{"formula": "α-Al₂O₃", "sg": "R3̄c", "case": "C(O), net magnetization 1 μB (q = +3), 0 μB (q = +2)", "xc": "HISS", "remark": "it has rearranged away from the named sites; such values missed their lab check", "emission width at 0 K (electron capture at charge +3) [eV]": 0.88, "emission width at 0 K (hole capture at charge +2) [eV]": 0.88}